DFT results

* ScAl2BN4 [Pm]: HSE06+BSE binding energy of the lowest direct exciton 0.403 eV, energy of the lowest bright exciton 4.131 eV, refractive index at 589 nm with excitons 2.384
* MgHfF6 [C2/m]: HSE06+BSE binding energy of the lowest direct exciton 3.625 eV, energy of the lowest bright exciton 7.069 eV, refractive index at 589 nm with excitons 1.475
* CuCN [P6mm]: HSE06+BSE binding energy of the lowest direct exciton 0.577 eV, energy of the lowest bright exciton 2.772 eV, refractive index at 589 nm with excitons 2.471 [experiment: CuCN (orthorhombic, C2221): refractive index = 1.8 (at 589 nm, middle principal value)]
* monoclinic Na4H2O2BrCl [Pm]: HSE06+BSE binding energy of the lowest direct exciton 0.811 eV, energy of the lowest bright exciton 4.228 eV, refractive index at 589 nm with excitons 1.765
* trigonal SnB2O3Cl2 [P31m]: HSE06+BSE binding energy of the lowest direct exciton 0.631 eV, refractive index at 589 nm with excitons 2.345
* C2H6Zn [P21/c], at 0.5 GPa: HSE06+BSE binding energy of the lowest direct exciton 1.319 eV, energy of the lowest bright exciton 4.784 eV, refractive index at 589 nm with excitons 1.894
* rhombohedral BaGeF6 [R-3m], using the BaSiF6 cell parameters: HSE06+BSE binding energy of the lowest direct exciton 2.217 eV, energy of the lowest bright exciton 7.362 eV, refractive index at 589 nm with excitons 1.581
* tetragonal HfSnO4 [I-4m2], under biaxial strain of -0.8% in the (110) plane: HSE06+BSE binding energy of the lowest direct exciton 0.431 eV, energy of the lowest bright exciton 4.766 eV, refractive index at 589 nm with excitons 2.037
* LaHBrI [R3m]: HSE06+BSE (remark: doubtful) binding energy of the lowest direct exciton 0.551 eV, energy of the lowest bright exciton 4.004 eV, refractive index at 589 nm with excitons 2.322
* Ba2AlNbO6 [Fm-3m]: HSE06+BSE binding energy of the lowest direct exciton 0.788 eV, refractive index at 589 nm with excitons 2.258
* thortveitite-type Sc2Si2O7, -0.5% [001] uniaxial strain: HSE06+BSE binding energy of the lowest direct exciton 1.147 eV, energy of the lowest bright exciton 5.830 eV, refractive index at 589 nm with excitons 1.871 [experiment: unstrained Sc2Si2O7 (thortveitite, C2/m): refractive index = 1.809 (single crystal, at 589 nm, greatest principal value)]
* AlBN2 [Pmc21]: HSE06+BSE binding energy of the lowest direct exciton 0.388 eV, energy of the lowest bright exciton 5.655 eV, refractive index at 589 nm with excitons 2.213
* hexagonal N [P6_3/mmc]: HSE06+BSE binding energy of the lowest direct exciton 6.224 eV, energy of the lowest bright exciton 7.433 eV, refractive index at 589 nm with excitons 1.392 [experiment: N2 (solid): refractive index = 1.22 (4 K)]
* hexagonal BaMgCO3F2 [P6_3/m]: HSE06+BSE binding energy of the lowest direct exciton 3.302 eV, refractive index at 589 nm with excitons 1.689
* rhombohedral ZnHfF6 [R-3], using the ZnTiF6 cell parameters: HSE06+BSE binding energy of the lowest direct exciton 2.641 eV, energy of the lowest bright exciton 7.489 eV, refractive index at 589 nm with excitons 1.593
* rhombohedral CsAgCl2 [R-3m]: HSE06+BSE binding energy of the lowest direct exciton 2.644 eV, energy of the lowest bright exciton 4.050 eV, refractive index at 589 nm with excitons 1.643